A sheet of CuSnO2 in P4mm (2 layers) was studied in DFT-LDA (remark: doubtful), where its density of states within about 0.2 eV of the Fermi level equals 0.293 states/eV per atom.

Within DFT (PBE), the hafnium cobalt nickel silicide HfCoNiSi2 in I-4m2 is found to have a density of states within about 0.2 eV of the Fermi level of 0.590 states/eV per atom, a spin polarisation near the Fermi level of 1.94 % and a largest spin moment on one atom of 0.510 μB.

A (0001) film of Ru (thickness ≈ 8 Å, Co substituted for the outermost Ru) was studied in vdW-DF, where its density of states within about 0.2 eV of the Fermi level equals 1.369 states/eV per atom, its spin polarisation near the Fermi level equals -34.60 % and its largest spin moment on one atom equals 1.547 μB.

Within DFT (PBEsol), the (10-10) surface of 1T-LiTiS2 in P-3m1 (5.9 Å film) is found to have a density of states within about 0.2 eV of the Fermi level of 0.769 states/eV per atom.

Within DFT-LDA, a (010) film of barium aluminum arsenide Ba2AlAs (film thickness ~8 Å, plane indexed on the ordered lattice) is found to have a density of states within about 0.2 eV of the Fermi level of 0.931 states/eV per atom.

A (11-20)-oriented surface of ruthenium iridium silicide RuIrSi4 in R-3m (7.7 Å thick layer) was studied in DFT-LDA, where its density of states within about 0.2 eV of the Fermi level equals 0.483 states/eV per atom.

Within PBE+D3(BJ), a (11-20)-oriented surface of copper zinc selenide CuZnSe2 in R3m (5.8 Å thick layer) is found to have a density of states within about 0.2 eV of the Fermi level of 0.869 states/eV per atom.

CoNiGeSi (010) in Pmc21 (17.7 Å thick layer) was studied in r2SCAN meta-GGA, where its density of states within about 0.2 eV of the Fermi level equals 0.345 states/eV per atom.